Task: estimate the HSE06 on r²SCAN geometries result for an O atom (bonded to 3 In at 2.05 to 2.13 Å) in In-Zn-O in the amorphous phase (In:Zn at. ratio 5:1) (defect-free, melt-quenched sample 3) (remark: such values missed their lab check; a learned potential made the glass).
Answer: electric quadrupole coupling constant C_Q of the O-17 nucleus 4.13 MHz

Task: estimate the LAK on r²SCAN geometries result for an O atom (bonded to 1 In and 2 Ga; 3.78 Å from the defect) at an O vacancy with two H 2.2 and 4.7 Å away (charge +2; as one H on metal and a hydroxyl; the missing O was bonded to 2 In, 1 Ga and 1 Zn; the metals nearest to the vacant site are Zn at 2.0 Å, Ga at 2.1 Å, In at 2.5 Å, In at 2.9 Å and Ga at 3.2 Å) in non-crystalline In–Ga–Zn oxide with [In]:[Ga]:[Zn] = 1:2:1 (remark: such values missed their lab check; a learned potential made the glass).
Answer: electric quadrupole coupling constant C_Q of the O-17 nucleus 5.21 MHz

Q: What does r²SCAN give for an O atom (bonded to 2 In and 2 Ga; to 1 In and 2 Ga without the defect; 3.33 Å from the defect) at an O vacancy holding one H (charge +1; as H on metal; the missing O was bonded to 1 In, 2 Ga and 1 Zn; nearest metals Ga at 1.8 Å, In at 2.3 Å, Ga at 2.8 Å, Zn at 2.9 Å and Zn at 3.2 Å) in non-crystalline In–Ga–Zn oxide with [In]:[Ga]:[Zn] = 1:4:1 (remark: such values missed their lab check; a learned potential made the glass)?
A: The electric quadrupole coupling constant C_Q of the O-17 nucleus is 4.04 MHz and the ηQ is 0.37.

Task: estimate the HSE06 on r²SCAN geometries result for an O atom (bonded to 3 In and 1 Zn; 2.86 Å from the defect) at an O vacancy (charge +2; the missing O was bonded to 2 In and 2 Zn; nearest metals Zn at 1.8 Å, In at 2.3 Å, In at 2.3 Å, Zn at 2.8 Å and Ga at 3.3 Å) in non-crystalline In–Ga–Zn oxide with [In]:[Ga]:[Zn] = 1:1:2 (remark: such values missed their lab check; a learned potential made the glass).
Answer: electric quadrupole coupling constant C_Q of the O-17 nucleus -2.39 MHz

Task: estimate the HSE06 on r²SCAN geometries result for an O atom (bonded to 2 In and 1 Ga; 3.91 Å from the defect) at interstitial H (charge +1; as a hydroxyl; nearest metals Ga at 2.4 Å, Ga at 2.7 Å, In at 2.8 Å, In at 2.8 Å and In at 2.8 Å) in amorphous In-Ga oxide (In:Ga = 1:1) (remark: such values missed their lab check; a learned potential made the glass).
Answer: electric quadrupole coupling constant C_Q of the O-17 nucleus 4.86 MHz

Task: estimate the HSE06 on r²SCAN geometries result for an O atom (bonded to 3 In and 1 Ga; 3.35 Å from the defect) at interstitial H (charge +1; as a hydroxyl; nearest metals In at 2.5 Å, In at 2.6 Å, In at 2.8 Å, Ga at 2.8 Å and In at 3.1 Å) in amorphous In-Ga oxide (In:Ga = 2:1) (remark: such values missed their lab check; a learned potential made the glass).
Answer: electric quadrupole coupling constant C_Q of the O-17 nucleus 3.86 MHz

Task: estimate the LAK on r²SCAN geometries result for an O atom (bonded to 1 Ga and 2 Zn; 2.69 Å from the defect) at an O vacancy holding one H (charge -1; as H on metal; the missing O was bonded to 1 Ga and 3 Zn; nearest metals Ga at 1.7 Å, Zn at 1.9 Å, Zn at 2.1 Å, Zn at 2.3 Å and Ga at 3.5 Å) in Ga-Zn-O in the amorphous phase (Ga:Zn at. ratio 1:2) (remark: such values missed their lab check; a learned potential made the glass; metals trap two of the electrons, and in HSE06 such forms are almost never as stable as charge +1; the sign means little, as η is near 1).
Answer: electric quadrupole coupling constant C_Q of the O-17 nucleus 4.11 MHz

Task: estimate the LAK on r²SCAN geometries result for an O atom (bonded to 4 Zn; 2.83 Å from the defect) at interstitial H (charge -1; as H on metal; nearest metals In at 1.8 Å, Zn at 1.9 Å, Zn at 2.5 Å, Zn at 3.0 Å and Zn at 3.0 Å) in non-crystalline In–Ga–Zn oxide with [In]:[Ga]:[Zn] = 1:3:6 (remark: such values missed their lab check; a learned potential made the glass; usually not the lowest form at this charge).
Answer: electric quadrupole coupling constant C_Q of the O-17 nucleus -1.37 MHz